1. CoGe2 in Cmce: DFT (LDA) density of states within about 0.4 eV of the Fermi level 0.410 states/eV per atom
2. Pt3Bi2Se2 in I213: RPBE density of states within about 0.4 eV of the Fermi level 0.275 states/eV per atom
3. Ga in #69: SCAN density of states within about 0.4 eV of the Fermi level 0.323 states/eV per atom
4. MnFe2PtPd8 in Pmm2, on the lattice of MnFe2PtNi8: DFT (LDA) density of states within about 0.4 eV of the Fermi level 1.044 states/eV per atom, spin polarisation near the Fermi level -12.71 %, largest spin moment on one atom 3.066 μB
5. MoZrNb₂O₈ in #25, under uniaxial strain of +1.5% in the [010] direction: r2SCAN+rVV10 (remark: doubtful) density of states within about 0.4 eV of the Fermi level 0.839 states/eV per atom
6. ordered PtS₀.₇₅Se₁.₂₅ in #156, ε_biax = +1.2% in the (0001) plane: DFT (LDA) density of states within about 0.4 eV of the Fermi level 0.228 states/eV per atom
7. VNb₃Ti₂N₆ in #156, ε_biax = +2% in the (0001) plane: DFT-PBEsol density of states within about 0.4 eV of the Fermi level 0.541 states/eV per atom, energy relative to the unstrained cell 10.45 meV/atom, mean in-plane stress, positive in tension 8.359 GPa
8. V₃Ti₂HfN₆ in #12, under uniaxial strain of +2% in the [001] direction: DFT-r2SCAN density of states within about 0.4 eV of the Fermi level 0.543 states/eV per atom, energy relative to the unstrained cell 5.024 meV/atom, uniaxial stress, positive in tension 8.005 GPa